Relaxed structures from a DFT study of Ge on Al's site in Al2O3 (R-3c)

They can include metastable forms and reference structures, such as a clean host or a free molecule. Learned potentials proposed many of the starting structures, and made any amorphous part.

A periodic cell (Al75GeO114, charge -1), relaxed in HSE06:
190
Lattice="4.7596 10.9917 -4.3321 7.1393 -9.6178 -4.3321 -11.8989 -1.374 -4.3321" pbc="T T T"
Al -0.006 0 -11.073
Al -0.009 -2.741 -10.586
Al -2.381 1.362 -10.586
Al 2.379 1.369 -10.591
O -3.112 -5.39 -9.753
O -0.915 -4.146 -9.784
O -3.1 -2.867 -9.763
O 1.647 -2.856 -9.751
O -0.727 -1.251 -9.763
O -3.312 -0.004 -9.763
O 1.465 0 -9.753
O 6.222 0.004 -9.757
O -0.712 1.28 -9.784
O -3.11 2.854 -9.751
O 4.033 -1.254 -9.75
O 4.033 1.264 -9.749
O 1.653 2.842 -9.744
O -0.929 4.117 -9.749
O -3.129 5.366 -9.743
Al -4.759 -5.5 -8.903
Al 0 -5.491 -8.909
Al 2.383 -1.372 -8.903
Al 7.14 -1.373 -8.906
Al -4.764 2.749 -8.903
Al -0.005 2.745 -8.909
Al 4.758 2.746 -8.903
Al -2.419 6.855 -8.905
Al -2.38 -1.374 -8.833
Al -4.76 -8.248 -8.423
Al -2.377 -4.128 -8.438
Al 2.383 -4.116 -8.422
Al -4.766 0 -8.438
Al 0.004 0.005 -8.438
Al 4.764 0.001 -8.423
Al 9.519 0 -8.434
Al -2.386 4.121 -8.422
Al 2.374 4.099 -8.424
Al -4.767 8.252 -8.42
O -1.573 -2.689 -7.678
O -3.922 -1.415 -7.678
O -1.644 -0.018 -7.678
O -3.835 -9.622 -7.589
O -6.413 -8.36 -7.589
O -1.656 -8.356 -7.58
O -4.035 -6.771 -7.581
O 0.722 -6.753 -7.576
O -6.223 -5.513 -7.591
O -1.462 -5.504 -7.583
O 3.304 -5.48 -7.567
O -4.043 -4.26 -7.598
O 0.739 -4.244 -7.586
O 5.498 -4.229 -7.582
O -6.424 -2.64 -7.586
O 3.126 -2.633 -7.591
O 7.872 -2.635 -7.586
O 0.951 -1.371 -7.598
O 5.687 -1.374 -7.589
O 10.442 -1.373 -7.595
O -6.415 -0.104 -7.583
O 3.122 -0.109 -7.581
O 7.869 -0.113 -7.595
O -4.047 1.509 -7.598
O 0.738 1.486 -7.583
O 5.49 1.49 -7.589
O 10.247 1.485 -7.595
O 3.305 2.743 -7.58
O 8.061 2.743 -7.587
O -6.226 2.757 -7.581
O -1.454 2.761 -7.586
O -4.042 4.023 -7.591
O 0.728 4.002 -7.576
O 5.485 4.011 -7.578
O -6.413 5.612 -7.589
O -1.666 5.601 -7.567
O 3.106 5.594 -7.581
O -3.846 6.875 -7.582
O -6.414 8.135 -7.586
O -1.662 8.129 -7.575
O -4.028 9.732 -7.578
O 0.909 6.84 -7.53
Al -4.767 -2.764 -6.758
Al 0.017 -2.746 -6.758
Al -2.39 1.388 -6.758
Al -7.14 -6.879 -6.738
Al -2.388 -6.874 -6.736
Al 2.371 -6.853 -6.724
Al 4.768 -2.744 -6.738
Al 9.522 -2.743 -6.741
Al -7.138 1.383 -6.736
Al 2.387 1.368 -6.736
Al 7.142 1.369 -6.741
Al -4.767 5.501 -6.738
Al -0.011 5.48 -6.724
Al 4.757 5.495 -6.736
Al -2.379 9.62 -6.736
Al 2.385 -9.605 -6.256
Al -4.773 -5.493 -6.25
Al -0.006 -5.492 -6.26
Al 4.766 -5.5 -6.257
Al -7.133 -1.371 -6.26
Al 2.384 -1.387 -6.25
Al 7.15 -1.37 -6.254
Al 0 2.741 -6.26
Al -9.523 2.751 -6.258
Al -4.75 2.758 -6.25
Al 4.764 2.75 -6.258
Al -2.38 6.877 -6.257
Al 2.366 6.867 -6.256
Al 7.133 6.866 -6.257
Ge -2.38 -1.374 -5.986
O 6.386 0.117 -5.452
O 4.035 -9.731 -5.425
O 1.645 -8.133 -5.401
O 6.411 -8.138 -5.424
O -0.922 -6.874 -5.414
O 3.839 -6.865 -5.406
O -3.116 -5.658 -5.407
O 1.648 -5.621 -5.409
O 6.416 -5.614 -5.417
O -5.592 -4.056 -5.43
O -0.73 -4.009 -5.42
O 4.057 -4.019 -5.41
O -3.479 -3.029 -5.382
O 1.549 -2.815 -5.43
O -8.071 -2.739 -5.409
O 6.223 -2.747 -5.419
O -10.246 -1.48 -5.401
O -5.487 -1.486 -5.42
O -0.397 -1.499 -5.382
O 4.038 -1.49 -5.416
O -7.872 0.113 -5.414
O 1.698 0.131 -5.407
O -3.263 0.405 -5.382
O -10.441 1.371 -5.417
O -5.722 1.405 -5.407
O -0.923 1.372 -5.42
O 3.851 1.384 -5.412
O -7.884 2.643 -5.412
O 1.654 2.639 -5.414
O 6.407 2.642 -5.421
O -3.096 2.748 -5.43
O -5.489 4.242 -5.416
O -0.716 4.238 -5.409
O 4.028 4.234 -5.417
O -3.307 5.523 -5.41
O 1.461 5.491 -5.401
O 6.209 5.494 -5.417
O -0.734 6.757 -5.406
O 4.025 6.76 -5.424
O 1.65 8.359 -5.425
O 6.414 8.351 -5.406
O 3.834 9.614 -5.425
Al 4.76 -8.245 -4.574
Al -2.379 -4.179 -4.56
Al 2.412 -4.149 -4.573
Al -9.52 0.001 -4.571
Al -4.809 0.027 -4.56
Al 0.049 0.029 -4.56
Al 4.764 -0.003 -4.577
Al 2.382 4.121 -4.571
Al -2.373 4.163 -4.573
Al 4.759 8.243 -4.574
Al 2.376 -6.881 -4.087
Al -4.785 -2.799 -4.093
Al 4.763 -2.754 -4.09
Al 0.057 -2.745 -4.093
Al -7.155 1.39 -4.092
Al -2.411 1.421 -4.093
Al 2.402 1.38 -4.092
Al 0.011 5.498 -4.087
Al 4.756 5.498 -4.091
O -1.651 -2.858 -3.282
O -4.029 -1.264 -3.282
O -1.459 -0.001 -3.282
O 3.104 5.383 -3.257
O 3.108 -5.395 -3.249
O 0.93 -4.13 -3.243
O 3.121 -2.869 -3.235
O 0.761 -1.259 -3.198
O -6.227 0.009 -3.249
O 3.31 0.003 -3.244
O -4.05 1.289 -3.198
O 0.742 1.267 -3.249
O -1.648 2.871 -3.243
O 3.111 2.864 -3.247
O 0.923 4.118 -3.245
Al -2.38 -1.374 -2.431
Al 2.399 -1.375 -2.392
Al 0.002 2.746 -2.404
Al 0.009 -0.011 -1.924
